{"compound": "Cs3KAu2As2", "space_group": "Pm", "method": "r²SCAN", "crystal density [g cm⁻³]": 5.742, "mean nearest-neighbour distance [angstrom]": 3.060, "a [angstrom]": 6.472, "lattice constant b [angstrom]": 6.697, "c lattice constant [angstrom]": 6.947, "lattice parameter β (conventional cell) [degrees]": 109.5}